Calculations on a lanthanum dopant on a hafnium site in HfO₂ (Pca2₁, no. 29) (charge +1, spin 1, about C1 symmetry, nucleus: O with 1 O at 2.08 Å and 4 Hf at 2.20 to 2.30 Å, 6.36 Å from the atom with the most spin) with r2SCAN on HSE06 geometries (remark: a lower, rearranged state exists; the defect's images may have set the spin's place; the electron may be partly the host's own) yield a ¹⁷O quadrupole coupling constant of -5.64 MHz and a ∫(ρ↑ − ρ↓) dV over the atom's Voronoi cell of 0.365 electrons.